cubic KPN2 [#227] | PET-OMat-S (machine-learned potential) | V/N: 13.1 Å³ per atom
RuGe [Pnma], on the lattice of NiGe | PET-OMAD-S (machine-learned potential) | highest zone-center phonon frequency of the computed cell: 332.2 1/cm
rhombohedral In6GaPAs6 [#160] | r2SCAN | V/N: 27.3 Å³ per atom
cubic KMgRhH6 [#216] | MACE-MPA-0 (machine-learned potential) | lowest optical-branch frequency at the BZ center (negative for an imaginary mode): -309.1 1/cm
B4SbAs3 [P-43m] | r2SCAN | κ_l,avg (300 K): 330.4 W m⁻¹ K⁻¹ | isotopically pure lattice thermal conductivity κ_pure at 300 K, averaged over x, y and z: 395.5 W m⁻¹ K⁻¹
tetragonal Ta8Si3C [#89] | LDA | density of electronic states g(E) within roughly 0.4 eV on either side of the Fermi level: 0.542 states/eV per atom
orthorhombic Al3NbO7 [#63] | PBEsol | Debye temperature Θ_D from the average sound velocity: 544.1 K
V2Al [Cmcm], +1% biaxial strain in the (010) plane | HSE06 | lowest optical-branch frequency at the BZ center (negative for an imaginary mode): -133.2 1/cm